When the In_{Si} defect in BeZnSi2As4 (I-4, #82) is calculated with a hydrogen-like model (on r2SCAN's band mass) (remark: a hydrogen-like estimate), the acceptor level position above Ev is 0.05 eV and the depth of the deepest CTL from the closest band edge is 0.05 eV.